Calculated properties

| formula | symmetry | case | method | remark | defect formation energy [eV] |
|---|---|---|---|---|---|
| ScHf2Ir9 | P4/mmm | neutral Ir vacancy (site 1 of 4), 24-atom cell, from the pure elements | rMS-RPBEl | doubtful: it includes the strain energy of another functional's geometry | 2.82 |
| cubic SrIn5 | F-43m | neutral Sr vacancy (V_Sr), supercell size: 24 atoms, chemical potential limit: In-rich | PBEsol | - | 1.09 |
| La3SnO2 | I4/mmm | neutral La vacancy (4-fold site), 30-atom cell, from the pure elements | HSE06 | doubtful: it includes the strain energy of another functional's geometry | -0.20 |
| monoclinic RbGeF2Cl | P2_1/m | neutral interstitial Ar (Ar_i), supercell size: 40 atoms, reference: pure elements | r2SCAN+rVV10 | - | 0.72 |